Calculated properties

DFT (LDA) run on Cr₂MoCo₅ (#65) (remark: doubtful: it includes the strain energy of another functional's geometry) finished: mixing enthalpy with respect to Cmmm Cr₃Co₅ and Cmmm Mo₃Co₅ = -95.28 meV per atom
PET-OMat-S (machine-learned potential) run on CrMo2Co5 (Cmmm) (remark: doubtful: the cell and its end members may not have kept one structure) finished: mixing enthalpy with respect to Cmmm Cr₃Co₅ and Cmmm Mo₃Co₅ = -23.67 meV per atom